Computed values

Crystal  Space group  Theory  Calculated Eg [eV]
K2MnVF6  Fm-3m  HSE06  3.22
Sr3CaMg2As4  Cm  HSE06  1.78
barium vanadium trisulfide (BaVS3)  P6_3/mmc, #194  r2SCAN  0.00
K2Hg7  P-3m1  r2SCAN  0.00
Be2O5Sr3  P2_1/c, #14  DD-r2SCANH with spin-orbit coupling  7.10
GaNbSi  P3_212, #153  r2SCAN  0.00
AgCl3H  Pnma, #62  PBEsol  0.00
CaH5RhSr  Imm2, #44  HSE06  1.27
KIF5(HF2)  Amm2  HSE06  5.91
Li3TlHg2Te4  P-3m1  r2SCAN  0.34
Ba8Ge3Pb  Pm, #6  r2SCAN+rVV10  0.17
Cs2AgInCl6 double perovskite  Fm-3m  HSE06  2.37